Q: What does MACE-MPA-0 (machine-learned potential) give for a neutral Ge vacancy (site 2 of 2) in GeSi2N4 (No. 6) (28-atom cell, chemical potentials of the pure elements)?
A: The energy of formation is 9.21 eV.

Q: What does GGA-PBE give for a neutral Ge vacancy in GeSi4C (No. 156) (24-atom simulation cell)?
A: The DOS near EF (about ±0.4 eV) is 0.200 states/eV per atom.

Q: What does GGA-PBEsol give for the (100) face of InGaN2 (No. 31) (film thickness 5.0 Å)?
A: The ionization potential is 5.36 eV.

Q: What does EAM (force field) give for the (110) face of FePtNi2 (No. 74) (film thickness 4.2 Å)?
A: The surface energy is 2.17 J m⁻².